compound; symmetry; system; theory; remark; result
bare Co(0001); -; "C atom (in C8H10O2Ru; bonded to 2 H, C and Ru; one of 2 alike) of the adsorbed product of the step Ru(dmbd)(CO)3 → Ru(dmbd)(CO)2* + CO* (dmbd = 2,3-dimethylbutadiene), coverage 1.19 per nm²"; PBEsol ΔSCF on r2SCAN+rVV10 geometries; "its lab check passed, but had no case like this; the product may have lower forms"; E_B(C 1s) (E_F = 0, calibrated to one experimental line) 283.53 eV
monoclinic zirconia; P2_1/c; Fe incorporated on the Zr sublattice (FeZr), charge +2, spin 3, about C1 symmetry, nucleus: O with 1 Fe at 2.06 Å and 3 Zr at 2.12 to 2.24 Å, 2.06 Å from the atom with the most spin; DFT-HSE06; -; PAW-sphere p spin population of the atom 0.096 electrons
InGaZnO4 (amorphous); -; "O atom (bonded to 1 In and 2 Ga; 2.93 Å from the defect) at an O vacancy holding one H (charge -1; as H on metal; the missing O was bonded to 1 In and 3 Zn; nearest metals Zn at 1.7 Å, Zn at 1.9 Å, Zn at 2.6 Å, In at 3.1 Å and Ga at 3.3 Å)"; LAK on r2SCAN geometries; "such values missed their lab check; a learned potential made the glass; metals trap two of the electrons, and in HSE06 such forms are almost never as stable as charge +1"; C_Q (e²qQ/h) of ¹⁷O 5.33 MHz
α-titanium; P6_3/mmc; substitutional Ga impurity (GaTi); RPBE; the same calculation in PBEsol missed its lab check; "relaxation volume -3.5 Å³; formation energy sensitivity to equibiaxial tensile strain in the (001) plane, ∂E_form/∂ε 42 meV/%; ∂E_form/∂ε for [100] uniaxial loading with free lateral relaxation, tensile strain positive 13 meV/%"